formula	space group	system	theory	calculated band gap [eV]
BaBi4Te4Se3	P-3m1	-	DFT-HSE06	0.7
BrOOs	P2/c, #13	treated as non-magnetic	r2SCAN+rVV10	0.0